| Crystal | Symmetry | Functional | Result |
|---|---|---|---|
| RhCo3La8 | No. 8 | r2SCAN meta-GGA | mean Bader basin volume (La) 36.0 Å³; mean Bader basin volume (Co) 26.1 Å³; mean Bader basin volume (Rh) 32.3 Å³ |
| Li3TlZn4F12 | Im-3 | r2SCAN meta-GGA | mean Bader basin volume (Li) 3.4 Å³; mean Bader basin volume (Tl) 20.8 Å³; mean Bader basin volume (Zn) 8.5 Å³; mean Bader basin volume (F) 13.2 Å³ |
| Fe8Nb3Zr | No. 160 | r2SCAN meta-GGA | mean Bader basin volume (Zr) 13.6 Å³; mean Bader basin volume (Nb) 15.5 Å³; mean Bader basin volume (Fe) 13.5 Å³ |
| MnNi14Ge | P4/mmm | r2SCAN meta-GGA | mean Bader basin volume (Mn) 10.0 Å³; mean Bader basin volume (Ni) 10.8 Å³; mean Bader basin volume (Ge) 12.5 Å³ |
| SnAg2Se3 | No. 43 | r2SCAN+rVV10 | mean Bader basin volume (Ag) 21.7 Å³; mean Bader basin volume (Sn) 21.2 Å³; mean Bader basin volume (Se) 31.0 Å³ |
| In4Ni2La5 | No. 55 | r2SCAN meta-GGA | mean Bader basin volume (La) 24.7 Å³; mean Bader basin volume (Ni) 21.3 Å³; mean Bader basin volume (In) 32.1 Å³ |
| Pd2PtZn9 | P-1 | r2SCAN meta-GGA | mean Bader basin volume (Pd) 17.4 Å³; mean Bader basin volume (Pt) 20.2 Å³; mean Bader basin volume (Zn) 12.8 Å³ |
| Ag4LiF5 | No. 79 | r2SCAN meta-GGA | mean Bader basin volume (Li) 3.0 Å³; mean Bader basin volume (Ag) 16.0 Å³; mean Bader basin volume (F) 12.1 Å³ |
| ordered ScTe0.5S0.5 | No. 194 | r2SCAN meta-GGA | mean Bader basin volume (Sc) 11.5 Å³; mean Bader basin volume (Te) 35.2 Å³; mean Bader basin volume (S) 25.9 Å³ |
| YbSe4Br6 | No. 2 | r2SCAN+rVV10 | mean Bader basin volume (Yb) 15.2 Å³; mean Bader basin volume (Se) 23.7 Å³; mean Bader basin volume (Br) 35.7 Å³ |
| RuRh2MgO6 | No. 146 | r2SCAN meta-GGA | mean Bader basin volume (Mg) 4.5 Å³; mean Bader basin volume (Rh) 11.9 Å³; mean Bader basin volume (Ru) 10.7 Å³; mean Bader basin volume (O) 11.0 Å³ |
| PuCu2K2Se4 | No. 12 | r2SCAN+rVV10 | mean Bader basin volume (K) 21.0 Å³; mean Bader basin volume (Cu) 14.1 Å³; mean Bader basin volume (Pu) 19.7 Å³; mean Bader basin volume (Se) 32.5 Å³ |
| CoF3 | P4/mbm | r2SCAN+U | mean Bader basin volume (Co) 7.1 Å³; mean Bader basin volume (F) 14.7 Å³ |
| Fe3O2F4 | Pm | r2SCAN+U | mean Bader basin volume (Fe) 8.4 Å³; mean Bader basin volume (O) 13.5 Å³; mean Bader basin volume (F) 12.6 Å³ |
| AuCuZr2 | No. 51 | r2SCAN meta-GGA | mean Bader basin volume (Zr) 17.1 Å³; mean Bader basin volume (Cu) 16.9 Å³; mean Bader basin volume (Au) 22.8 Å³ |
| MoCrHgF6 | No. 163 | r2SCAN+U | mean Bader basin volume (Hg) 49.3 Å³; mean Bader basin volume (Cr) 7.7 Å³; mean Bader basin volume (Mo) 13.7 Å³; mean Bader basin volume (F) 15.9 Å³ |